Simulation summary

r²SCAN+rVV10 gives a substrate-free ZrO2 film with a thickness of 16 cation layers, cut parallel to the (011) plane of the polar Pca21 crystal (polar axis [001], no adsorbates, faces labeled by the initial (as-cut) polarization direction) (remark: not checked against measurements; the film left that phase as it relaxed, and what it became depends on the search) an average bond length d_avg of O coordinated to 3 metal atoms at the surface with negative polarization charge of 2.16 Å and an average net Bader charge of O with 3 cation neighbors at the P− surface of -1.32 e. r²SCAN+rVV10 gives an m-HfO2 (-111) slab in vacuum (P21/c, 2 cation layers) (exchange of one O for 2 F on both faces, 4 per face per 44 Å² cell) (remark: not checked against measurements; it may have no barrier to the lower form; only metastable) a mean bond length of surface oxygen with 3 cation neighbours of 2.05 Å, a mean Bader charge of 3-coordinate oxygen at the surface of -1.27 e, a mean bond length of surface oxygen with 4 cation neighbours of 2.20 Å and a mean Bader charge of 4-coordinate oxygen at the surface of -1.34 e. r²SCAN+rVV10 predicts that a free-standing (101) film of 6 cation layers cut from polar orthorhombic (Pca21) Hf0.5Zr0.5O2 (polar axis c, Hf and Zr in alternate planes, with 3 H2O taken up on each face and 1 × (H⁺ taken off on the positive face and H⁺ added on the negative face) per 37 Å² cell) (remark: not checked against measurements) has an average bond length d_avg of O coordinated to 3 metal atoms at the surface with negative polarization charge of 2.13 Å, an average net Bader charge of O with 3 cation neighbors at the P− surface of -1.32 e, an average length of the bond from OH to its 1 coordinating metal ion at the negative polar termination of 2.20 Å, a mean atoms-in-molecules (AIM) charge of OH linked to 1 cation on the negatively poled face of -0.70 e, a d_avg(OH–cation) for 2-fold coordination at the negative polar surface of 2.20 Å and a mean atoms-in-molecules (AIM) charge of OH shared by 2 cations on the negatively poled face of -0.71 e.